| Crystal | Functional | Remark | Result |
|---|---|---|---|
| trigonal ZrSe2(0001)/cubic CeO2(111) | r2SCAN+rVV10 | - | work per unit area to separate the interface into two free surfaces 0.431 J/m^2; minimum distance across the interface d_min 3.39 angstrom; interface dipole Δ -0.393 eV |
| WSSe monolayer (Se side down) supported on Au(100) | r2SCAN+rVV10 | - | ideal work of separation (unrelaxed) 0.666 J/m^2; interlayer distance 2.86 angstrom; contact work function 5.17 eV; vacuum level shift on adding the 2D layer -0.0157 eV |
| hexagonal ZnO(10-10)/monoclinic HfO2(10-1) | r2SCAN+rVV10 | - | work per unit area to separate the interface into two free surfaces 1.83 J/m^2; minimum distance across the interface d_min 1.99 angstrom; interface dipole Δ -0.391 eV |
| rhombohedral Bi2Se3(0001)/orthorhombic NaAlF4(010) | r2SCAN+rVV10 | - | work per unit area to separate the interface into two free surfaces 0.227 J/m^2; minimum distance across the interface d_min 3.07 angstrom; interface dipole Δ 0.282 eV |
| bcc Na(110)/Heusler Co2MnGe(100), lattice match 4 | r2SCAN+rVV10 | - | work per unit area to separate the interface into two free surfaces 1.16 J/m^2; minimum distance across the interface d_min 2.86 angstrom; contact potential across the interface -1.32 eV |
| Au3Zn gate electrode on a-SiO2 | r2SCAN meta-GGA | a learned potential made the glass | Φ_m,eff 4.42 eV; Φ_m,vac (separated metal slab) 4.73 eV; work of separation W_sep without relaxation 0.178 J/m^2 |
| fcc Pt(111)/tetragonal Ta3B2(110) | r2SCAN+rVV10 | - | work per unit area to separate the interface into two free surfaces 6.39 J/m^2; minimum distance across the interface d_min 2.60 angstrom; contact potential across the interface 0.794 eV |
| cubic NiAl(110) on chalcopyrite AgAlTe2(103), lattice match 4 | r2SCAN+rVV10 with HSE06 band edges | this method failed a lab check: a barrier's change between two metals on one substrate | E_c − E_F at the interface 1.07 eV; E_F − E_v at the interface 0.891 eV |
| Fm-3m Cu(111) on P213 RuSi(110) | r2SCAN+rVV10 | this method failed a lab check: work of separation | work per unit area to separate the interface into two free surfaces 3.48 J/m^2 |
| tetragonal SmSF(001)/cubic CsPbCl3(100) | r2SCAN+rVV10 | - | work per unit area to separate the interface into two free surfaces 0.653 J/m^2; minimum distance across the interface d_min 2.66 angstrom; interface dipole Δ 1.61 eV |
| Cd(0001) coating on NaCl(001) | r2SCAN+rVV10 with HSE06 band edges | - | E_c − E_F at the interface 2.73 eV |
| orthorhombic ZnGeN2(010)/orthorhombic Ta3N5(110) | r2SCAN+rVV10 | - | work per unit area to separate the interface into two free surfaces 1.77 J/m^2; minimum distance across the interface d_min 1.88 angstrom; interface dipole Δ 0.429 eV |